Computed values

| compound | symmetry | case | method | remark | result |
|---|---|---|---|---|---|
| fluorinated (-111) facet of m-HfO2 (θ_F = 18.3 nm⁻²) | - | surface Hf atom (bonded to 7 O and F; 5.5 Å below the adsorbate-free surface's top heavy atom) beside intact adsorbed InMe3, coverage 0.76 per nm² | r²SCAN ΔSCF on r²SCAN+rVV10 geometries | its lab check passed, but had no case like this; the surface is metastable, as it has a lower form; partly dissociated, with a bond stretched by over 18%; at best metastable, as a reacted form is lower; a bond of the surface opens; less sure for a transition metal in a compound | Hf 4f7/2 CLS relative to the substrate component 0.05 eV; Hf 4f7/2 CLS in the initial-state approximation, relative to the substrate peak 0.08 eV; final-state contribution to the Hf 4f7/2 core-level shift relative to the substrate peak -0.03 eV |
| surface reaction MoO2I2_ads → MoOI2_ads + O_ads on Mo(321) with 7.2 × 10¹⁴ cm⁻² of preadsorbed CH3 | - | 1.11 nm² cell | optB88-vdW//rev-vdW-DF2 | the same calculation in rev-vdW-DF2 missed its lab check on clean surfaces' barriers; the saddle has no imaginary mode on a rigid slab; the layer rearranges into a higher form than its reference, and a lower one may exist; the search may have missed a lower arrangement of the layer | energy of the activated complex relative to the reactant in the gas phase -3.23 eV; ΔEa,app (covered − clean), with gas-phase reference states 3.52 eV |
| SiO2(101) surface in the α-cristobalite phase with a silanol number of 4.9 OH/nm² (single silanols) | - | etch step (*NH)Si(CH3)3 + HCl(g) → *NH2 + SiCl(CH3)3(g) (HCl breaking the last Si-N back bond), 1.63 nm² cell | HSE06-D3(BJ)//r²SCAN+rVV10 | the saddle covers only a later part of the step | calculated thin-slab band gap including surface states at the transition state 6.06 eV |
| OH- and H-passivated Si(100)-2×1 (one of each per dimer, OH lining one side of the row and H the other) | - | surface O atom (bonded to H and Si, and to Ti of the adsorbate; level with the adsorbate-free surface's top heavy atom) beside intact adsorbed Ti(OMe)4, coverage 0.85 per nm² | PBEsol ΔSCF on r²SCAN+rVV10 geometries | its lab check passed, but had no case like this; the surface is metastable, as it has a lower form; at best metastable, as a reacted form is lower | binding energy Eb of the oxygen 1s level with respect to the vacuum level of the surface without adsorbates (calibrated to one measured line) 536.83 eV |
| decomposition of surface-bound SiCl4 to surface-bound SiCl3 and Cl on Si-terminated ZrSi2(021) (c < a < b) | - | - | RPBE//rev-vdW-DF2 | DFT didn't follow the whole path | energy of the activated complex relative to the reactant in the gas phase 0.95 eV |
| the gas-phase silylation SiF4 + SiHCl3 → SiCl3SiF3 + HF | - | - | ωB97X-D3(BJ) | - | ΔS‡(298 K, 1 bar) relative to separated reactants on the singlet surface -149.1 J/(mol K); ZPVE term in the enthalpy barrier for the singlet channel with respect to infinitely separated reactants -6.1 kJ mol⁻¹ |
| amorphous In-Zn oxide (In:Zn = 1:5) | - | defect-free | r²SCAN ΔSCF | such values missed their lab check; a learned potential made the glass | shift of the mean BE(O 1s) − BE(In 3d) versus crystalline In2O3, averaged over 6 quenched samples -0.02 eV; change in the mean O 1s − In 3d binding-energy difference relative to crystalline In2O3, lowest of 6 quenched samples -0.11 eV; maximum over 6 quenched samples of the change in the average O 1s minus In 3d binding-energy separation relative to crystalline In2O3 0.07 eV; 1-sigma scatter of the change in the average XPS binding energy difference O 1s − In 3d (6 quenched samples) 0.07 eV; shift of the mean BE(O 1s) − BE(Zn 2p) versus crystalline ZnO, averaged over 6 quenched samples -0.44 eV; change in the mean O 1s − Zn 2p binding-energy difference relative to crystalline ZnO, lowest of 6 quenched samples -0.57 eV |
| Ga2SSe bilayer of GaSe-type layers in AbbA BaaB stacking, the lower layer Se-Ga-Ga-S and the upper S-Ga-Ga-Se from the bottom | - | sites lettered from the bottom, anions in capitals | HSE06 on r²SCAN+rVV10 geometries | not checked against measurements | calculated bandgap energy 2.70 eV |
| the gas-phase protolysis TaClI4 + HCl → TaCl2I3 + HI | - | - | ωB97M-V//ωB97X-D3(BJ) | this method missed its lab check on activation energies | ΔH‡(298 K) relative to separated reactants on the singlet surface 18.6 kJ mol⁻¹ |
| cubic Y2O3 | Ia-3 | interstitial Be, in the lowest form on its migration path | r2SCAN | a rival form or path lies close; not checked against measurements | lowest diagonal component of the elastic dipole tensor in its principal axes, for charge state +2 and a Fermi level at the valence band edge (positive if it swells the crystal) 4.2 eV; intermediate principal component of the defect elastic dipole in charge state +2, Fermi energy at the valence-band maximum, positive for a defect that expands the host 7.4 eV; largest principal value of the elastic dipole tensor in charge state +2 with the Fermi level at the VBM (positive for lattice expansion) 9.3 eV |
| CoSi2 | Fm-3m | free-standing 1.13 nm thick (110) film, 6 atomic layers, with 5 Cl atoms/nm² adsorbed in an ordered layer on the top face, 300 K, current along [001] | r2SCAN | not checked against measurements | width-normalised ballistic conductance for a chemical potential shift of -0.2 eV 5.15 G₀/nm; width-normalised ballistic conductance for a chemical potential shift of -0.1 eV 5.16 G₀/nm; width-normalised ballistic conductance for a chemical potential shift of +0.1 eV 4.93 G₀/nm; width-normalised ballistic conductance for a chemical potential shift of +0.2 eV 5.57 G₀/nm |
| HF2⁻-induced splitting of Ge(OGeH3)2(OH)-OGeH3 (GeO2 model cluster) at its Ge–O bond under aqueous conditions | - | 3 further explicit waters, etchant at 1 mol/L, associative path | LC-ωPBE-D3(BJ)/SMD//B3LYP-D4 | this method missed its lab check; no saddle was found, so a constrained structure stands in for it | Gibbs free energy of TS3 (Ge-O bond cleavage) relative to the separated reactants at 25 °C 38.7 kJ mol⁻¹ |
| Si–Si bond scission by OH⁻ in water for the silicon model cluster SiF3–SiH(SiH3)2 | - | 3 further explicit waters, etchant at 1 mol/L, associative path | r²SCAN-D4/SMD//B3LYP-D4 | this method missed its lab check; no saddle was found, so a constrained structure stands in for it | free energy of TS1 (Si–O formation with H transfer) relative to the isolated reactants at 25 °C 30.4 kJ mol⁻¹ |
| rutile GeO2 | P42/mnm | C on O's site, charge -1, 1 unpaired electron, no free-carrier scattering, 1e20 defects/cm³ | r²SCAN + T-matrix and Boltzmann transport | this method missed its lab check on dopants that give free carriers; the defect's scattering is probably a little low; leaves out scattering by the defect's spin or reorientation | κ_lat perpendicular to c at 300 K 41.0 W m⁻¹ K⁻¹; lattice contribution to the thermal conductivity in the c direction at 300 K 64.8 W m⁻¹ K⁻¹ |
| a-InGaZnO (In:Ga:Zn = 2:1:2) | - | In atom (with a share of the trapped electrons; neighbours O at 2.08, 2.12 and 2.13 Å; nearest metal Ga at 2.65 Å; 2.03 Å from the defect) at an O vacancy holding one H (charge -1; as H on metal; the missing O was bonded to 1 In, 1 Ga and 1 Zn; nearest metals Ga at 1.5 Å, Zn at 1.9 Å, In at 2.0 Å, Zn at 3.4 Å and Zn at 3.7 Å) | r2SCAN | such values missed their lab check, which had only other elements; a learned potential made the glass; it may ionize in a larger cell; metals trap two of the electrons, and in HSE06 such forms are almost never as stable as charge +1 | C_Q (e²qQ/h) of ¹¹⁵In -311 MHz; EFG asymmetry parameter η 0.13 |
| O-covered Ir(111) (0.25 ML, fcc sites, 2×2) | - | O atom (bonded to C; one of 2 alike) of intact adsorbed Co(CO)3(NO), coverage 0.98 per nm² | r²SCAN+rVV10 | partly dissociated, with a bond stretched by over 18%; at best metastable, as a reacted form is lower | O–C bond length 1.14 Å; Δz above the uppermost heavy atom of the adsorbate-free surface 2.5 Å |
| a-InGaZnO (In:Ga:Zn = 5:1:6) | - | O atom (bonded to 2 In and 2 Zn; 3.21 Å from the defect) at interstitial H (charge -1; as H on metal; nearest metals Zn at 1.7 Å, Zn at 1.9 Å, In at 2.3 Å, Zn at 2.5 Å and Zn at 3.1 Å) | HSE06 on r²SCAN geometries | such values missed their lab check; a learned potential made the glass; usually not the lowest form at this charge; includes a lasting rearrangement of the glass | C_Q (e²qQ/h) of ¹⁷O -1.28 MHz |
| pristine β-Si3N4(10-10) | - | etch step SF6(g) → F (on 1 Si) + SF5 (near the surface, with no covalent bond to it), with the surface's N-Si and N-Si parted (SF6 breaking its S-F bond), 1.32 nm² cell | r²SCAN+rVV10 | not checked against measurements | binding energy of the reactant to the surface (negative if bound) -0.32 eV; reaction energy from separated reactants to product -2.76 eV |
| gaseous Ta(NtBu)(NH2) | - | name: amido(tert-butylimido)tantalum | G0W0@ωB97X-D3(BJ)//ωB97X-D3(BJ) | not checked against measurements | EB of occupied level 7 (numbered from the HOMO, degenerate levels grouped) 13.8 eV; EB of occupied level 8 (numbered from the HOMO, degenerate levels grouped) 13.9 eV; EB of occupied level 9 (numbered from the HOMO, degenerate levels grouped) 15.1 eV; EB of occupied level 10 (numbered from the HOMO, degenerate levels grouped) 15.3 eV; EB of occupied level 11 (numbered from the HOMO, degenerate levels grouped) 16.8 eV; EB of occupied level 12 (numbered from the HOMO, degenerate levels grouped) 17.5 eV |
| wurtzite GaN | P63mc | Ca on Ga's site next to interstitial Be, in its lowest form at each charge | HSE06 | not checked against measurements | formation enthalpy change ΔHf of the defect (q = +1, EF = E_VBM) at -1.5% hydrostatic volumetric strain 313 meV; formation enthalpy change ΔHf of the defect (q = +1, EF = E_VBM) at +1.5% hydrostatic volumetric strain -306 meV; E_form(ε_biax = -2%) − E_form(ε_biax = 0), (001) plane, q = +1, EF = EV 682 meV; E_form(ε_biax = +2%) − E_form(ε_biax = 0), (001) plane, q = +1, EF = EV -551 meV; change in defect formation energy at -1% strain under uniaxial stress along [100] for charge state +1, most favorable orientation, Fermi level at the VBM 114 meV; change in defect formation energy at +1% strain under uniaxial stress along [100] for charge state +1, most favorable orientation, Fermi level at the VBM -100 meV |
| near-interface Sn_Zn in an a-Al2O3/a-InGaZn4O7 stack | - | 0.3 Å into the amorphous Al2O3 from interface 2, at a site bonded to 3 O | HSE06 | one site in one model; shallow levels aren't counted | thermodynamically stable charge state with EF at the valence band maximum of amorphous InGaZn4O7 2 e; stable charge state at the CBM of amorphous InGaZn4O7 0.00 e |
| Be and Si co-doped wurtzite GaN (4.17% and 4.17% of cation sites, respectively) | - | stress-free, one quasi-random Ga44Be2Si2N48 cell, lowest unconstrained path found for polarization reversal in 48 formula units | HSE06 on r²SCAN+rVV10 geometries | - | calculated bandgap energy (at the transition state) 3.26 eV |
| hexagonal lanthanum sesquioxide | P-3m1 | Ge incorporated on the La sublattice, net spin 1 μB at charge 0 and 0 μB at charge -1, in a metastable form at charge 0 | HSE06 + one-dimensional multiphonon theory | one charge is never the lowest (negative U); depends on where the coupling is taken; such values missed their lab check badly, and real capture can be far faster | direct multiphonon electron capture cross-section at 300 K, charge state 0 3.5e-21 cm²; direct multiphonon electron capture cross-section at 150 K, charge state 0 2.2e-22 cm²; direct multiphonon electron capture cross-section at 450 K, charge state 0 3.7e-20 cm²; direct multiphonon electron capture coefficient at 300 K for the defect in charge state 0 4e-14 cm³/s; Ea of the electron capture cross section around 300 K, defect initially in charge state 0 0.14 eV |
| gas-phase adduct of TiI4 with CH3SH preceding protonolysis to Ti(CH3S)I3 and HI | - | singlet | ωB97X-D3(BJ) | - | hydrogen–iodine distance for the bond that the reaction forms 3.30 Å; H-I Mayer bond order (bond formed by the reaction) 0.00 |